Compound & Symmetry & Functional & Result \\
\hline
Lu3CuSiS7 & P63 & r2SCANh & theoretical min. direct gap 3.09 eV; ρ 6.01 g/cc; energy above the lowest-energy combination of other phases 20 meV atom⁻¹ \\
CsFeTiO$_{4}$ (cesium iron titanium oxide) & Cc, no. 9 & r2SCAN & ρ 3.75 g/cc; cohesive energy per atom 5.53 eV/atom \\